Computed values

Y4GaAs5 (space group Imm2) | DFT-HSE06 | computed electronic band gap 1.90 eV
AuPS$_{2}$ (space group Cm, monoclinic) | rVV10 | K$_{0}$ 34 GPa
Na3As-type trilithium phosphide | DFT-PBEsol | CBM effective mass 0.29 m₀
Cu$_{2}$HgGeSSe$_{3}$ (space group Cm, monoclinic), at 2 gigapascals | DFT-r2SCAN | lowest optical phonon frequency at Γ (imaginary shown as negative) 33.22 cm-1
ordered Mg$_{0.5}$Zn$_{0.5}$S (space group I$\bar{4}$2d, tetragonal) | DFT-r2SCAN | structural energy difference relative to the R3m form -6.92 meV atom⁻¹
AgZr$_{2}$Sn (space group I4/mmm, tetragonal) | r2SCAN+SOC | formation energy per atom -0.34 eV per atom
Ir$_{5}$Al$_{4}$Ge (space group P4/mmm, tetragonal) | DFT-PBEsol (remark: doubtful: the k-mesh, or the interpolation on it, may be too coarse) | lattice parameter c 15.80 Å
zircon lutetium vanadate, -1% [110] uniaxial strain | DFT-r2SCAN | a-axis lattice constant 7.006 Å | lattice parameter c 6.220 Å | crystal density 6.308 g cm⁻³ | mean distance to the closest neighbouring atom 1.794 Å | shortest O–neighbor distance in the first coordination shell 1.705 Å | longest O bond length in the first coordination shell 1.705 Å [expt.: unstrained LuVO4 (zircon type, I41/amd): density = 6.23 g/cm³; unstrained LuVO4 (zircon, I41/amd): a = 7.026, c = 6.231 Å]
MgHfPtZn (space group F-43m) | revTPSS | formation energy per atom -0.60 eV per atom
Rb$_{2}$CrH$_{5}$ (space group P4/mmm, tetragonal) | DFT (LDA) (remark: not the ground state) | largest atomic spin magnetic moment 2.695 Bohr magnetons
ordered BeTe$_{0.25}$Se$_{0.75}$ (space group Amm2, orthorhombic) | DFT-r2SCAN | maximum zone-centre vibrational frequency of the computational cell 562.2 cm-1 | energy of mixing ΔE$_{mix}$ (reference states: BeSe and BeTe, both in space group P42/mnm) 30.88 meV atom⁻¹
Be$_{3}$Cd$_{3}$Se$_{2}$Te$_{4}$ (space group P3m1, trigonal) | DFT-HSE06 | crystal density 5.363 g cm⁻³ | mean distance to the closest neighbouring atom 2.520 Å | a-axis lattice constant 4.164 Å | lattice parameter c 21.29 Å | mean Be-site bond distance (CN = 4) 2.465 Å